Calculated properties

In5NP4 (R3m), (11-20) facet, film 6.1 angstroms in thickness by DFT (LDA) → EA 4.66 eV
O4TiV (Imm2), (010) facet, film 7.5 angstroms in thickness by HSEsol → EA 4.42 eV
ScAgTe2 (P-421m), (001) surface, 9.1 Å film by HISS+SOC → EA 3.85 eV
InPRb (C2/m), (010) facet, film 10.4 angstroms in thickness by DFT (PBEsol) → EA 2.33 eV
Al4AsGaP4 (Cm), (010) facet, film 5.8 angstroms in thickness by r2SCAN+D4 → EA 5.04 eV
InI2 (Pnna), (001) surface, 11.0 Å film by DFT (PBEsol) → EA 4.21 eV
CdHg2Te3 (I-4m2), (100) facet, film 9.2 angstroms in thickness by HISS → EA 4.00 eV
BrClZr, neutral Br antisite on the Cl site (Br_Cl) in a sheet, supercell size: 36 atoms by hybrid DFT (HSE06) (remark: doubtful) → EA 2.83 eV
CrKSeTe (R3m), (11-20) facet, film 7.9 angstroms in thickness by hybrid DFT (HSE06) → EA 3.51 eV
Cs2SnBrI3 (Immm), (100) surface, 5.8 Å film by r2SCAN+D3(BJ) → EA 2.76 eV
S3SeZr2 (Pmn21), nanosheet, 4-layer stack by HSE06+D3 (remark: doubtful) → EA 5.29 eV
HgMgS3Zn (Imm2), (010) facet, film 8.0 angstroms in thickness by HSE12s → EA 3.86 eV
GaInTe3 (P21/c), (010) facet, film 8.1 angstroms in thickness by WC → EA 4.30 eV
HgS2SeZn2 (P3m1), (11-20) facet, film 7.9 angstroms in thickness by HISS+SOC → EA 3.90 eV
Ba2PdSe (R-3m), (11-20) surface, 4.6 Å film by DFT (PBEsol) → EA 2.21 eV
Ta2Se3 (P21/m), (010) surface, 10.1 Å film by hybrid DFT (HSE06) → EA 4.30 eV
F3OV, neutral vacant O site (Va_O) in a sheet, supercell size: 40 atoms by BEEF-vdW (remark: doubtful) → EA 6.77 eV
Mo5S3Se7 (Cm), nanosheet, 1 monolayer by r2SCAN+D3(BJ) (remark: doubtful) → EA 4.13 eV
O3Sn2 (R-3), nanosheet, 1 monolayer by optB86b-vdW → EA 2.75 eV
CdClO2Sb (P21/m), (110) facet, film 9.9 angstroms in thickness by DFT (r2SCAN) → EA 3.58 eV
AgMgP (F-43m), (110) facet, film 4.3 angstroms in thickness by DFT (PBEsol) → EA 3.70 eV
SSeW (Pmma), nanosheet, 1 monolayer by rev-vdW-DF2 → EA 3.85 eV
Ca2Hf3O8 (C2/m), (100) facet, film 15.7 angstroms in thickness by DFT (r2SCAN) (remark: doubtful: two programs disagree under PBEsol) → EA 0.38 eV
Cd2SeTe (Pmn21), (110) facet, film 8.0 angstroms in thickness by DFT (PBEsol) → EA 4.38 eV